DFT results

Task: estimate the B2GP-PLYP-D3(BJ)//ωB97X-D3(BJ) result for the gas-phase dissociative ionization e⁻ + ZnCl(OMe) → Zn(OMe)⁺ + Cl + 2 e⁻ (remark: not checked against measurements).
Answer: thermochemical threshold at 0 K 12.75 eV

Task: estimate the r2SCAN-D4//ωB97X-D3(BJ) result for the gas-phase ion-pair formation e⁻ + InCl(NEt2) → In(NEt2)⁺ + Cl⁻ + e⁻ (remark: not checked against measurements).
Answer: thermochemical threshold at 0 K 5.73 eV

Task: estimate the B2GP-PLYP-D3(BJ)//ωB97X-D3(BJ) result for the gas-phase ion-pair formation e⁻ + Hf(NMe2)2(OH) → Hf(NMe2)(OH)⁺ + NMe2⁻ + e⁻ (remark: not checked against measurements).
Answer: thermochemical threshold at 0 K 9.34 eV

Task: estimate the r2SCAN-D4//ωB97X-D3(BJ) result for the dipolar dissociation (DD) channel e⁻ + IrH(PF$_{3}$) → H⁻ + [Ir(PF$_{3}$)]⁺ + e⁻ (gas phase) (remark: not checked against measurements; includes a large, rough spin-orbit shift).
Answer: thermochemical threshold at 0 K 10.44 eV

Task: estimate the B2GP-PLYP-D3(BJ)//ωB97X-D3(BJ) result for the gas-phase dissociative electron attachment e⁻ + LiF → Li + F⁻ (remark: not checked against measurements).
Answer: thermochemical threshold at 0 K 2.46 eV

Task: estimate the PBE0-D3(BJ)//ωB97X-D3(BJ) result for the dissociation of an isolated CHBr$_{3}$ molecule into CBr$_{3}$ and H⁻ upon capture of a free electron (remark: not checked against measurements).
Answer: thermochemical threshold at 0 K 3.20 eV

Task: estimate the ωB97M-V//ωB97X-D3(BJ) result for the gas-phase ion-pair formation e⁻ + Ir(OMe)2 → Ir(OMe)⁻ + OCH3⁺ (rearranged) + e⁻ (remark: not checked against measurements; a ground state's spin is unsure).
Answer: thermochemical threshold at 0 K 9.35 eV

Task: estimate the PBE0-D3(BJ)//ωB97X-D3(BJ) result for POI⁺ formation from gas-phase PO$_{2}$I (e⁻ + PO$_{2}$I → POI⁺ + O + 2e⁻) (remark: not checked against measurements).
Answer: thermochemical threshold at 0 K 14.66 eV

Task: estimate the PBE0-D3(BJ)//ωB97X-D3(BJ) result for the gas-phase dissociative electron attachment e⁻ + tBu-amd → (CH3)2CNC(CH3)NC(CH3)3 + CH3⁻ (parent molecule: the neutral radical of the N,N'-di-tert-butylacetamidinato ligand) (remark: not checked against measurements).
Answer: thermochemical threshold at 0 K 0.86 eV

Task: estimate the CCSD(T)//ωB97X-D3(BJ) result for the gas-phase dissociative ionization e⁻ + GaH2(SMe) → GaH2 + SMe⁺ + 2 e⁻ (remark: not checked against measurements).
Answer: thermochemical threshold at 0 K 12.80 eV

Q: What does r2SCAN-D4//ωB97X-D3(BJ) give for the gas-phase dissociative ionization e⁻ + Ru(allyl)Cl(CO) → Ru(allyl)(CO) + Cl⁺ + 2 e⁻ (remark: not checked against measurements)?
A: The thermochemical threshold at 0 K is 17.19 eV.

Q: What does r2SCAN-D4//ωB97X-D3(BJ) give for the gas-phase dissociative ionization e⁻ + InMe(OSiH3) → InMe⁺ + SiH3O + 2 e⁻ (remark: not checked against measurements)?
A: The thermochemical threshold at 0 K is 10.06 eV.

Task: estimate the CCSD(T)//ωB97X-D3(BJ) result for the gas-phase dissociative ionization e⁻ + AlCpMe2 → AlMe2 + Cp⁺ + 2 e⁻ (remark: not checked against measurements).
Answer: thermochemical threshold at 0 K 11.82 eV

Q: What does r2SCAN-D4//ωB97X-D3(BJ) give for the dipolar dissociation (DD) channel e⁻ + SiHBrI → Br⁻ + [SiHI]⁺ + e⁻ (gas phase) (remark: not checked against measurements)?
A: The thermochemical threshold at 0 K is 8.19 eV.

Task: estimate the ωB97M-V//ωB97X-D3(BJ) result for the gas-phase reaction e + FeBr(CO) → CO⁺ + FeBr + 2e (remark: not checked against measurements; a ground state's spin is unsure).
Answer: thermochemical threshold at 0 K 15.82 eV

Task: estimate the ωB97M-V//ωB97X-D3(BJ) result for the gas-phase DEA channel BBr$_{2}$(SH) + e⁻ → BBr$_{2}$⁻ + SH (remark: not checked against measurements).
Answer: thermochemical threshold at 0 K 2.84 eV

Task: estimate the B2GP-PLYP-D3(BJ)//ωB97X-D3(BJ) result for the gas-phase dissociative electron attachment e⁻ + Y(iPr-fmd)2 → Y(iPr-fmd) + iPr-fmd⁻ (iPr-fmd: N,N'-diisopropylformamidinato) (remark: not checked against measurements).
Answer: thermochemical threshold at 0 K 2.84 eV

Q: What does CCSD(T)//ωB97X-D3(BJ) give for the gas-phase dissociative ionization e⁻ + SnMe(CF3) → Sn(CF3) + CH3⁺ + 2 e⁻ (remark: not checked against measurements)?
A: The thermochemical threshold at 0 K is 12.23 eV.

Task: estimate the ωB97M-V//ωB97X-D3(BJ) result for the gas-phase ion-pair formation e⁻ + RuCpCl(CO) → RuCpCl⁻ + CO⁺ + e⁻ (remark: not checked against measurements; a ground state's spin is unsure).
Answer: thermochemical threshold at 0 K 14.69 eV

Q: What does r2SCAN-D4//ωB97X-D3(BJ) give for OsO$_{2}$F⁺ formation from gas-phase OsO$_{3}$F (e⁻ + OsO$_{3}$F → OsO$_{2}$F⁺ + O + 2e⁻) (remark: not checked against measurements)?
A: The thermochemical threshold at 0 K is 14.47 eV.

Q: What does ωB97M-V//ωB97X-D3(BJ) give for the gas-phase ion-pair formation e⁻ + TaCpCl4 → TaCpCl3⁺ + Cl⁻ + e⁻ (remark: not checked against measurements)?
A: The thermochemical threshold at 0 K is 6.11 eV.

Q: What does PBE0-D3(BJ)//ωB97X-D3(BJ) give for the dipolar dissociation (DD) channel e⁻ + ClF$_{2}$ → F⁻ + [ClF]⁺ + e⁻ (gas phase) (remark: not checked against measurements)?
A: The thermochemical threshold at 0 K is 10.18 eV.

Q: What does CCSD(T)//ωB97X-D3(BJ) give for GaCl$_{2}$(NH$_{3}$)⁺ formation from gas-phase GaCl$_{3}$(NH$_{3}$) (e⁻ + GaCl$_{3}$(NH$_{3}$) → GaCl$_{2}$(NH$_{3}$)⁺ + Cl + 2e⁻) (remark: not checked against measurements)?
A: The thermochemical threshold at 0 K is 11.15 eV.

Task: estimate the ωB97M-V//ωB97X-D3(BJ) result for the gas-phase dissociative electron attachment e⁻ + Me2SO → CH3SO + CH3⁻ (parent molecule: dimethyl sulfoxide) (remark: not checked against measurements).
Answer: thermochemical threshold at 0 K 2.18 eV